Task: estimate the DFT (PBEsol) result for AgCuIn4 (space group I422, No. 97) (+2% [001] uniaxial strain).
Answer: lowest q = 0 optical phonon frequency ν_opt (minus sign if imaginary) 63.51 cm⁻¹

Q: What does DFT (r2SCAN) give for a 2D form of PtSe (cell parameters taken from PtTe)?
A: The lowest q = 0 optical phonon frequency ν_opt (minus sign if imaginary) is 98.51 cm⁻¹.

Task: estimate the DFT (LDA) result for 3R-WS2 (space group R3m) (+2.4% shear strain between [1-100] and [0001]).
Answer: lowest q = 0 optical phonon frequency ν_opt (minus sign if imaginary) 300.4 cm⁻¹

Q: What does DFT (LDA) give for beta-tin germanium (space group I41/amd, No. 141)?
A: The lowest q = 0 optical phonon frequency ν_opt (minus sign if imaginary) is 73.40 cm⁻¹.

Q: What does DFT (LDA) give for Cu3Zn3OS5 (space group P3m1)?
A: The lowest q = 0 optical phonon frequency ν_opt (minus sign if imaginary) is -75.70 cm⁻¹.

Q: What does PET-MAD-S 1.6 (machine-learned potential) give for HfTa2WC4 (space group R3m, No. 160)?
A: The lowest q = 0 optical phonon frequency ν_opt (minus sign if imaginary) is 79.81 cm⁻¹.

Q: What does SevenNet-0 (machine-learned potential) give for PbSi3Ge4 (space group Amm2, No. 38)?
A: The lowest q = 0 optical phonon frequency ν_opt (minus sign if imaginary) is 16.41 cm⁻¹.

Q: What does PET-OMat-S (machine-learned potential) give for MgAlB2C2 (space group Pmm2, No. 25)?
A: The lowest q = 0 optical phonon frequency ν_opt (minus sign if imaginary) is -82.37 cm⁻¹.